ScAl7N8 [Cm], Au incorporated on the Sc sublattice, an ordered alloy
functional: DFT-HSE06
nearest-neighbor Au-N distance (charge state -1): 2.09 Å
off-centre displacement of the Au atom at charge -1: 0.32 Å
nearest-neighbor Au-N distance (charge state -2): 2.15 Å
off-centre displacement of the Au atom at charge -2: 0.34 Å

YAl3N4 [Cm], Au on Al's site, an ordered alloy, on the 2a site with 4 N neighbours at a mean 1.96 Å
functional: DFT-r2SCAN
remark: this charge state isn't settled
nearest-neighbor Au-N distance (charge state 0): 2.23 Å
off-centre displacement of the Au atom at charge 0: 0.25 Å